[HSE06 hybrid DFT] Hg4MgSeTe4(010) surface in Imm2, d_slab = 4.6 Å: computed Eg = 1.77 eV
[HISS] BiCa2F(001) surface in P21/c, d_slab = 13.8 Å: computed Eg = 1.74 eV
[optPBE-vdW] TaSn3S8 in C2/m, sheet, 2 layers: computed Eg = 0.00 eV
[r2SCAN meta-GGA] rhombohedral BTO in R3m: computed Eg = 2.87 eV; vs expt.: BaTiO3 (tetragonal, P4mm): band gap = 3.2 eV (approximate)
[HSE06 hybrid DFT] ZnCu5Au4(100) surface in C2/m, d_slab = 13.4 Å: computed Eg = 0.00 eV
[EV93] Ga2Ir2Fe2TiZr in P-4m2: computed Eg = 0.00 eV
[r²SCAN+SOC] RuNbZrC(11-20) surface in P-6m2, d_slab = 7.8 Å: computed Eg = 0.00 eV
[HSE06 hybrid DFT] NiRh3(111) surface in Pm-3m, d_slab = 10.7 Å: computed Eg = 0.00 eV
[DFT (PBEsol)] IrRu3(11-20) surface in P-6m2, d_slab = 5.4 Å: computed Eg = 0.00 eV
[HSE06 hybrid DFT] Pb3SeTe2 in Pmmn, (010) surface, 6.4 Å film: computed Eg = 1.65 eV
[HSE06 hybrid DFT] Y2O3, (001) film, about 13 Å thick, with Gd for the outermost Y: computed Eg = 3.16 eV
[HISS+SOC] AlGa3N2As2(010) surface in Cm, d_slab = 7.1 Å: computed Eg = 1.82 eV